Calculated properties

* polar o-phase (Pca21) ZrO2 (101) film with 8 layers of metal ions and vacuum on both sides, polar axis c, with 3 NH3 taken up on each face per 37 Å² cell: one-shot HSE06 on r2SCAN+rVV10 orbitals and geometries (remark: this method missed its lab check; it may have no barrier to the lower form; sensitive to the arrangement of H; only metastable; the k-mesh can miss a band edge) bulk-referenced ionization potential of the positively polarized surface 4.94 eV, ionization energy (IE) from the bulk VBM at the face with negative polarization charge 6.80 eV